Computed values

| formula | space group | method | mean distance from the Te site to its 3 nearest neighbours [Å] |
|---|---|---|---|
| TaPtTe4 | P2/m | PBE+D3(BJ) | 2.753 |
| SnReTe4 | P2/m, monoclinic | rev-vdW-DF2 | 2.873 |
| SnGe3Te4 | Pm, monoclinic | rev-vdW-DF2 | 2.863 |